First-principles data

Task: estimate the r²SCAN result for an In atom (neighbours O at 2.06, 2.11, 2.17 and 2.18 Å; nearest metal Ga at 3.01 Å; 1.95 Å from the defect) at an O vacancy (charge +1; the missing O was bonded to 3 In; nearest metals In at 1.9 Å, In at 2.0 Å, In at 2.6 Å, Ga at 2.9 Å and In at 3.1 Å) in a-InGaZnO4 (low density, 5.53 g/cc) (remark: not checked against measurements; a learned potential made the glass; this method's Ga and In couplings were 30 to 70% too small in two measured radicals; the isotropic part lacks core polarization; this form is never the stable one in HSE06).
Answer: isotropic hyperfine interaction with the indium-115 nucleus 1415 MHz, smallest-magnitude principal value of the ¹¹⁵In hyperfine tensor 1356 MHz, ¹¹⁵In hyperfine coupling tensor principal component (intermediate in magnitude) 1363 MHz and ¹¹⁵In A-tensor principal value (largest by absolute value) 1527 MHz